Computed values

Task: estimate the r2SCAN result for a self-trapped electron in Al2Si2O7 (C2/c).
Answer: energy gain upon self-trapping 0.02 eV, level position below the CBM 3.08 eV and lattice deformation energy 3.06 eV

Task: estimate the r2SCAN result for a self-trapped hole in SnTa2O6 (C2/c).
Answer: energy gain upon self-trapping 0.38 eV, level position above the VBM 1.20 eV, lattice deformation energy 0.82 eV and barrier height for site-to-site hopping 0.12 eV

Q: What does r2SCAN give for hole self-trapping in podlesnoite (BaCa2(CO3)2F2)?
A: The energy gain upon self-trapping is 0.97 eV, the level position above the VBM is 2.29 eV, the lattice deformation energy is 1.32 eV and the barrier height for site-to-site hopping is 0.25 eV.

Task: estimate the r²SCAN+rVV10 result for a self-trapped hole in CuAlTe2 (I-42d) (remark: no self-trapped carrier was found).
Answer: energy gain upon self-trapping 0.00 eV

Task: estimate the r²SCAN+rVV10 result for hole self-trapping in orthorhombic Be2Te7Cl6 (Pnnm, #58) (remark: no self-trapped carrier was found).
Answer: energy gain upon self-trapping 0.00 eV

Q: What does r2SCAN give for a self-trapped hole in IrPTe (Pbca) (remark: no self-trapped carrier was found)?
A: The energy gain upon self-trapping is 0.00 eV.

Task: estimate the r2SCAN result for a small electron polaron in celsian-type BaAl2Ge2O8.
Answer: energy gain upon self-trapping 0.46 eV, level position below the CBM 2.80 eV and lattice deformation energy 2.34 eV

Q: What does r2SCAN give for hole self-trapping in triclinic Ba10Bi7Sb3O30 (P-1, #2) (remark: no self-trapped carrier was found)?
A: The energy gain upon self-trapping is 0.00 eV.

Q: What does r2SCAN give for hole self-trapping in monoclinic FePS (P2_1/c, #14) (remark: no self-trapped carrier was found)?
A: The energy gain upon self-trapping is 0.00 eV.

Task: estimate the r²SCAN+rVV10 result for a self-trapped hole in Sb4Se3S3 (Pmc21) (remark: no self-trapped carrier was found).
Answer: energy gain upon self-trapping 0.00 eV

Task: estimate the r2SCAN result for hole self-trapping in hexagonal Tb3CuSnS7 (P6_3, #173).
Answer: energy gain upon self-trapping 0.15 eV, level position above the VBM 0.52 eV, lattice deformation energy 0.37 eV and barrier height for site-to-site hopping 0.08 eV

Q: What does r2SCAN give for hole self-trapping in trigonal TlHgGaF6 (P312, #149)?
A: The energy gain upon self-trapping is 1.09 eV, the level position above the VBM is 2.38 eV and the lattice deformation energy is 1.29 eV.

Q: What does r2SCAN give for a self-trapped electron in CsK2Ho(PO4)2 (P-3m1)?
A: The energy gain upon self-trapping is 0.16 eV, the level position below the CBM is 1.49 eV and the lattice deformation energy is 1.33 eV.

Q: What does r²SCAN+rVV10 give for hole self-trapping in monoclinic AgInTeS (Cc, #9) (remark: no self-trapped carrier was found)?
A: The energy gain upon self-trapping is 0.00 eV.

Task: estimate the r2SCAN result for hole self-trapping in monoclinic lead(II) titanate (PbTiO3) (C2/c, #15).
Answer: energy gain upon self-trapping 0.37 eV, level position above the VBM 1.21 eV and lattice deformation energy 0.84 eV

Q: What does r²SCAN+rVV10 give for a self-trapped hole in Sr2Si2Se5 (P21/c)?
A: The energy gain upon self-trapping is 0.20 eV, the level position above the VBM is 0.86 eV and the lattice deformation energy is 0.66 eV.

Q: What does r2SCAN give for a small electron polaron in monoclinic RbGaCr2O8 (C2/m, #12)?
A: The energy gain upon self-trapping is 0.55 eV, the level position below the CBM is 1.34 eV and the lattice deformation energy is 0.79 eV.

Q: What does r²SCAN+rVV10 give for a small electron polaron in orthorhombic La2MgZnTe5 (Cmc2_1, #36) (remark: no self-trapped carrier was found)?
A: The energy gain upon self-trapping is 0.00 eV.

Task: estimate the r2SCAN result for hole self-trapping in orthorhombic LiB13C2 (Imma, #74) (remark: no self-trapped carrier was found).
Answer: energy gain upon self-trapping 0.00 eV

Q: What does r²SCAN+rVV10 give for a small electron polaron in monoclinic C4H5N9Zn (P2_1/c, #14)?
A: The energy gain upon self-trapping is 0.63 eV, the level position below the CBM is 1.43 eV and the lattice deformation energy is 0.80 eV.

Task: estimate the r2SCAN result for hole self-trapping in orthorhombic dirhodium trioxide (Rh2O3) (Pbcn, #60) (remark: no self-trapped carrier was found).
Answer: energy gain upon self-trapping 0.00 eV

Task: estimate the r2SCAN result for hole self-trapping in CuPt-ordered GaAlAs2 (R3m, #160) (remark: no self-trapped carrier was found).
Answer: energy gain upon self-trapping 0.00 eV

Task: estimate the r2SCAN result for a small electron polaron in hexagonal NaBaPdH3 (P6_3/mmc, #194) (remark: no self-trapped carrier was found).
Answer: energy gain upon self-trapping 0.00 eV

Task: estimate the r²SCAN+rVV10 result for a small electron polaron in tetragonal silver mercuric iodide (Ag2HgI4) (P-42m, #111) (remark: no self-trapped carrier was found).
Answer: energy gain upon self-trapping 0.00 eV